Computed values

According to MACE-MPA-0 (machine-learned potential), Mg4SeTe3 (P-4m2) (ε_biax = -0.75% in the (100) plane) has a volume of 32.0 A^3/atom.
At the HSE06@PBE level, yttrium hafnate (C2/m) shows a computed VBM–CBM gap of 5.96 eV.